Calculated properties

Eu3Cu2Se4 (space group C2/c, no. 15) was studied in r²SCAN, where its maximum on-site magnetic moment equals 6.87 μB, its spontaneous magnetization equals 1.11 T and its energy gain of the FM state over the most stable alternative spin configuration equals 6 meV per magnetic atom. Ni3Cu3Te (space group P63/mmc, no. 194) was studied in r²SCAN (remark: the magnetic order is undecided), where its maximum on-site magnetic moment equals 0.40 μB, its spontaneous magnetization equals 0.09 T, its magnitude of the spin polarization at the Fermi level equals 21 % and its energy gain of the FM state over the most stable alternative spin configuration equals 3 meV per magnetic atom. GaTaO4 (space group I41/a) was studied in HSE06, where its calculated direct band gap equals 5.29 eV. Within r²SCAN, CaPdO3 (space group Cmcm) is found to have a ρ_calc of 5.76 g cm⁻³ and a cohesive energy E_c of 4.62 eV per atom. Within r2SCAN+rVV10, the (211) face of NO2 (space group Pnma, no. 62) (remark: perhaps lowered by a distortion) is found to have a surface energy per unit area of 0.18 J/m2. Within r²SCAN, YGe3N5 (space group P21) is found to have a formation energy from the elements of -0.51 eV per atom. Within r2SCAN+rVV10 fit to orders, Cr2Te2S (space group Pbcn, no. 60) is found to have a magnon bandwidth W from a fit to the energies of magnetic configurations of 108 meV, a Weiss temperature θ from a fit to spin-configuration energies of 415 K, a mean-field T_C from exchange constants fitted to the energies of magnetic configurations of 415 K and a spin stiffness D (fit to magnetic orderings) of 214 meV Å². Within r²SCAN, Sr2MoOS3 (space group Pc, no. 7) is found to have a calculated direct band gap of 0.26 eV.